Computed values

MACE-MPA-0 (machine-learned potential) run on TaNb4C2N3 (space group P-6m2) finished: stiffness matrix element C44 = 82.66 GPa, Poisson's ratio νH in the Hill approximation = 0.339, longitudinal wave speed cL in a polycrystal = 7.449 km/s, polycrystalline shear wave velocity = 3.675 km/s, Debye characteristic temperature from elastic data = 548.3 K
HISS run on La2InTe (space group P4/mmm) finished: stiffness matrix element C44 = 15.76 GPa